With DFT-r2SCAN, we obtain for ceria (CeO2) [Fm-3m, #225] (fluorite-type structure, in tension along [110], other stresses relaxed) a stiffness of the softest long-wavelength acoustic wave (at 10% tensile strain) of 31.4 GPa and a stiffness of the softest long-wavelength acoustic wave (at 12.5% tensile strain) of 23.6 GPa.
With DFT-r2SCAN, we obtain for Si [Fd-3m] (in shear on (111) along [-1-12], other stresses relaxed) a stiffness of the softest long-wavelength acoustic wave (at 14% shear strain) of 27.1 GPa and a stiffness of the softest long-wavelength acoustic wave (at 21% shear strain) of 10.0 GPa.
With DFT-r2SCAN, we obtain for rhodium (Rh) [Fm-3m, #225] (under a constant hydrostatic tension of 2 GPa, in tension along [100], other stresses relaxed, stress and strain counted from the hydrostatic state) (remark: run without spin, though a magnetic state lies lower at the highest stress; past the first instability in r2SCAN) a stiffness of the softest long-wavelength acoustic wave (at 12.5% tensile strain) of 59.5 GPa, a stiffness of the softest long-wavelength acoustic wave (at 15% tensile strain) of 31.2 GPa and a stiffness of the softest long-wavelength acoustic wave (at 22.5% tensile strain) of 13.2 GPa.
With DFT-r2SCAN, we obtain for cobalt disilicide (CoSi2) [Fm-3m, #225] (fluorite-type structure, in shear on (001) along [110], other stresses relaxed) (remark: past the first instability in r2SCAN) a stiffness of the softest long-wavelength acoustic wave (at 14% shear strain) of -7.3 GPa.
Calculations on gallium arsenide (GaAs) [F-43m, #216] (in compression along [100], other stresses relaxed) with DFT-r2SCAN yield a stiffness of the softest long-wavelength acoustic wave (at 18% compressive strain) of 9.3 GPa.
With DFT-r2SCAN, we obtain for molybdenum disilicide (MoSi2) [I4/mmm, #139] (C11b structure, in tension along [110], other stresses relaxed) (remark: past the first instability in r2SCAN) a stiffness of the softest long-wavelength acoustic wave (at 12.5% tensile strain) of 94.8 GPa, a stiffness of the softest long-wavelength acoustic wave (at 15% tensile strain) of -3.3 GPa and a stiffness of the softest long-wavelength acoustic wave (at 17.5% tensile strain) of 12.3 GPa.
Calculations on LiTaO3 [R3c] (LiNbO3-type structure, in tension along [10-10], other stresses relaxed) with DFT-r2SCAN yield a stiffness of the softest long-wavelength acoustic wave (at 8.8% tensile strain) of 32.1 GPa.
With DFT-r2SCAN, we obtain for silica (SiO2) [P3_121, #152] (α-quartz structure, in shear on (0001) along [-12-10], other stresses relaxed) (remark: the indices depend on the axes' setting, which may be turned 180° about c from the usual one; past the first instability in r2SCAN) a stiffness of the softest long-wavelength acoustic wave (at 14% shear strain) of -8.0 GPa.
With DFT-r2SCAN, we obtain for NiAl [Pm-3m] (under a constant hydrostatic pressure of 8 GPa, in shear on (110) along [001], other stresses relaxed, stress and strain counted from the hydrostatic state) a stiffness of the softest long-wavelength acoustic wave (at 14% shear strain) of 21.4 GPa and a stiffness of the softest long-wavelength acoustic wave (at 17.5% shear strain) of 5.8 GPa.
With DFT-r2SCAN, we obtain for alumina (Al2O3) [R-3c, #167] (corundum-type structure, in biaxial tension in (10-10), equal strains in the plane, free along its normal) (remark: past the first instability in r2SCAN) a stiffness of the softest long-wavelength acoustic wave (at 9.4% biaxial strain) of -91.2 GPa.
With DFT-r2SCAN, we obtain for aluminum (Al) [Fm-3m, #225] (in shear on (001) along [100], other stresses relaxed) a stiffness of the softest long-wavelength acoustic wave (at 10.5% shear strain) of 22.5 GPa and a stiffness of the softest long-wavelength acoustic wave (at 14% shear strain) of 9.1 GPa.
With DFT-r2SCAN, we obtain for copper (Cu) [Fm-3m, #225] (in uniaxial strain normal to (111), lateral lattice held) (remark: past the first instability in r2SCAN) a stiffness of the softest long-wavelength acoustic wave (at 15.8% tensile strain) of -2.1 GPa and a stiffness of the softest long-wavelength acoustic wave (at 16.5% tensile strain) of -3.0 GPa.
Calculations on Ru [P63/mmc] (under a constant hydrostatic pressure of 4 GPa, in tension along [0001], other stresses relaxed, stress and strain counted from the hydrostatic state) with DFT-r2SCAN (remark: past the first instability in r2SCAN) yield a stiffness of the softest long-wavelength acoustic wave (at 10% tensile strain) of 101.3 GPa and a stiffness of the softest long-wavelength acoustic wave (at 15% tensile strain) of 36.8 GPa.
With DFT-r2SCAN, we obtain for aluminum nitride (AlN) [P6_3mc, #186] (wurtzite structure, in shear on (0001) along [1-100], other stresses relaxed) a stiffness of the softest long-wavelength acoustic wave (at 24.5% shear strain) of 27.8 GPa.
With DFT-r2SCAN, we obtain for gallium oxide (Ga2O3) [C2/m, #12] (β-gallia-type structure, axes b < c < a, β = 104°, in tension along [001], other stresses relaxed) a stiffness of the softest long-wavelength acoustic wave (at 7.5% tensile strain) of 18.4 GPa.
Calculations on tungsten disilicide (WSi2) [I4/mmm, #139] (C11b structure, in shear on (011) along [100], other stresses relaxed) with DFT-r2SCAN (remark: past the first instability in r2SCAN) yield a stiffness of the softest long-wavelength acoustic wave (at 17.5% shear strain) of -7.7 GPa.
With DFT-r2SCAN, we obtain for tantalum nitride (TaN) [P-6m2, #187] (WC-type structure, under a constant hydrostatic pressure of 4 GPa, in shear on (0001) along [1-100], other stresses relaxed, stress and strain counted from the hydrostatic state) a stiffness of the softest long-wavelength acoustic wave (at 14% shear strain) of 65.4 GPa.
Calculations on iridium (Ir) [Fm-3m, #225] (in tension along [221], other stresses relaxed) with DFT-r2SCAN yield a stiffness of the softest long-wavelength acoustic wave (at 5% tensile strain) of 130.7 GPa.
With DFT-r2SCAN, we obtain for carbon (C) [Fd-3m, #227] (in shear on (001) along [110], other stresses relaxed) a stiffness of the softest long-wavelength acoustic wave (at 14% shear strain) of 385.1 GPa and a stiffness of the softest long-wavelength acoustic wave (at 17.5% shear strain) of 290.8 GPa.
Calculations on indium phosphide (InP) [F-43m, #216] (under a constant hydrostatic tension of 2 GPa, in shear on (111) along [11-2], other stresses relaxed, stress and strain counted from the hydrostatic state) with DFT-r2SCAN yield a stiffness of the softest long-wavelength acoustic wave (at 35% shear strain) of 3.9 GPa.
Calculations on tantalum (Ta) [Im-3m, #229] (in shear on (112) along [11-1], other stresses relaxed) with DFT-r2SCAN yield a stiffness of the softest long-wavelength acoustic wave (at 8.8% shear strain) of 26.2 GPa.
Calculations on nickel monosilicide (NiSi) [Pnma, #62] (MnP-type structure, axes b < a < c, in shear on (001) along [010], other stresses relaxed) with DFT-r2SCAN yield a stiffness of the softest long-wavelength acoustic wave (at 8.8% shear strain) of 22.8 GPa.
Calculations on molybdenum (Mo) [Im-3m, #229] (under a constant hydrostatic pressure of 8 GPa, in shear on (112) along [-1-11], other stresses relaxed, stress and strain counted from the hydrostatic state) with DFT-r2SCAN yield a stiffness of the softest long-wavelength acoustic wave (at 17.5% shear strain) of 11.8 GPa.
With DFT-r2SCAN, we obtain for tungsten carbide (WC) [P-6m2, #187] (WC-type structure, in tension along [10-10], other stresses relaxed) a stiffness of the softest long-wavelength acoustic wave (at 20% tensile strain) of 32.3 GPa.
Calculations on zirconia (ZrO2) [P4_2/nmc, #137] (tetragonal structure, in tension along [001], other stresses relaxed) with DFT-r2SCAN (remark: past the first instability in r2SCAN) yield a stiffness of the softest long-wavelength acoustic wave (at 5% tensile strain) of -10.5 GPa, a stiffness of the softest long-wavelength acoustic wave (at 7.5% tensile strain) of -25.0 GPa and a stiffness of the softest long-wavelength acoustic wave (at 12.5% tensile strain) of -40.0 GPa.
With DFT-r2SCAN, we obtain for silver (Ag) [Fm-3m, #225] (in shear on (111) along [11-2], other stresses relaxed) a stiffness of the softest long-wavelength acoustic wave (at 12.2% shear strain) of 3.3 GPa.
Calculations on germanium (Ge) [Fd-3m, #227] (in compression along [111], other stresses relaxed) with DFT-r2SCAN yield a stiffness of the softest long-wavelength acoustic wave (at 16% compressive strain) of 9.8 GPa.
Calculations on titanium aluminide (TiAl) [P4/mmm, #123] (L10 structure, in tension along [001], other stresses relaxed) with DFT-r2SCAN (remark: past the first instability in r2SCAN) yield a stiffness of the softest long-wavelength acoustic wave (at 20% tensile strain) of -2.3 GPa and a stiffness of the softest long-wavelength acoustic wave (at 30% tensile strain) of -17.6 GPa.
With DFT-r2SCAN, we obtain for magnesium oxide (MgO) [Fm-3m, #225] (in shear on (110) along [1-10], other stresses relaxed) (remark: past the first instability in r2SCAN) a stiffness of the softest long-wavelength acoustic wave (at 17.5% shear strain) of 38.1 GPa and a stiffness of the softest long-wavelength acoustic wave (at 21% shear strain) of 21.9 GPa.
With DFT-r2SCAN, we obtain for purple plague (AuAl2) [Fm-3m, #225] (fluorite-type structure, in tension along [111], other stresses relaxed) a stiffness of the softest long-wavelength acoustic wave (at 20% tensile strain) of 10.0 GPa.
With DFT-r2SCAN, we obtain for silicon carbide (SiC) [P6_3mc, #186] (4H polytype, in compression along [0001], other stresses relaxed) (remark: past the first instability in r2SCAN) a stiffness of the softest long-wavelength acoustic wave (at 24% compressive strain) of -124.3 GPa.
Calculations on boron arsenide (BAs) [F-43m, #216] (in shear on (111) along [-1-12], other stresses relaxed) with DFT-r2SCAN yield a stiffness of the softest long-wavelength acoustic wave (at 24.5% shear strain) of 17.7 GPa.